Calculated properties

| formula | symmetry | system | theory | remark | result | measured |
|---|---|---|---|---|---|---|
| Y<sub>4</sub>NiPd<sub>2</sub>PtAs<sub>4</sub> | Pm | - | MACE-MPA-0 (machine-learned potential) | - | bulk modulus 102 GPa | - |
| AgGa2Se4 | P-42m | In substituting for Ag, 1 in 4 | r2SCAN+SOC | doubtful: it includes the strain energy of another functional's geometry | substitution energy -1.99 eV | - |
| MnP-type zirconium monotelluride | - | (110)-oriented surface, t<sub>film</sub> = 6.7 Å | v2-sregTM | doubtful: the cells may differ in a second way, such as a distortion that only some of them made, so their differences needn't come from the stated change | density of states within about 0.2 eV of the Fermi level 0.680 states/eV per atom | - |
| MgZn<sub>2</sub>S<sub>2</sub>Se | Imm2 | (100)-oriented surface, t<sub>film</sub> = 11.7 Å | vdW-DF2 | doubtful: it includes the strain energy of another functional's geometry | surface energy 0.53 J/m² | - |
| MgCdSSe | Pmc2<sub>1</sub> | (010)-oriented surface, t<sub>film</sub> = 14.4 Å | hybrid DFT (HSE06) | - | electron affinity 3.96 eV | - |
| AuAg<sub>8</sub> | I4/mmm | (100)-oriented surface, t<sub>film</sub> = 17.2 Å | EAM (force field) | - | surface energy 1.05 J/m² | - |
| wurtz-stannite Ag<sub>2</sub>CdGeS<sub>4</sub> | - | Cl incorporated on the S sublattice (ClS) (site 1 of 3), substitution level 1/16 | hybrid DFT (HSE06) | doubtful | calculated widest gap near the Fermi level 0.989 eV | undoped Ag2CdGeS4 (orthorhombic, Pna2_1, Pna21): band gap = 2.32 eV |
| PtBi2Se | R-3m | Te substituting for Se, 1 in 7 | hybrid DFT (HSE06) | - | density of states within about 0.4 eV of the Fermi level 0.416 states/eV per atom | - |